DFT results

1. CaNiIrSi$_2$ (I$\bar{4}$m2, No. 119): DFT (r2SCAN) B$_0$ 127 GPa
2. C$_7$H$_9$NO$_2$ (P$\bar{1}$, No. 2): r²SCAN+rVV10 B$_0$ 16 GPa
3. Nb$_2$RhPt$_6$ (C2/m, No. 12): DFT (r2SCAN) B$_0$ 261 GPa
4. ScMgPt$_4$Si$_2$ (Amm2, No. 38): DFT (r2SCAN) B$_0$ 174 GPa